We ran r²SCAN on HfLaLiO₆Ti in F4̄3m, No. 216 (remark: doubtful) and found that its harmonic average of the effective mass of holes over crystal directions is 1.413 m₀. When HfN₂Nb in P6̄m2, No. 187 is calculated with GGA-PBEsol, the DOS near EF (about ±0.2 eV) is 0.336 states/eV per atom and the average Fermi velocity is 4.715 10⁵ m/s. When GaNi₃ in Fm3̄m, No. 225 is calculated with GGA-PBEsol, the mean atomic volume is 11.0 Å^3/atom. We ran GGA-PBE on CoFeNi₃Pt₃ in P4̄m2, No. 115 and found that its mean atomic volume is 13.0 Å^3/atom. We ran GGA-PBEsol on MoN₃W₂ in P6̄2c, No. 190 (+1% biaxial strain in the (11-20) plane) (remark: doubtful: the cell's symmetry or starting geometry may have kept it from a lower structure) and found that its DOS near EF (about ±0.4 eV) is 0.551 states/eV per atom and its E(ε) − E(0) is 4.782 meV/atom. When GeMgN₂ in R3m, No. 160 (+1.5% biaxial strain in the (0001) plane) is calculated with GGA-PBE, the E(ε) − E(0) is 4.930 meV/atom and the average of the two in-plane principal stresses (tension taken as positive) is 3.979 GPa. When AlAsIn₂Sb₂ in P3m1, No. 156 (+3% biaxial strain in the (0001) plane) is calculated with r²SCAN, the εzz (z normal to the (0001) plane) is -1.679 %. When HgPbSeTe in R3m, No. 160 (on the lattice of CdHgSeTe) is calculated with DFT-LDA (remark: doubtful), the DOS near EF (about ±0.2 eV) is 0.027 states/eV per atom.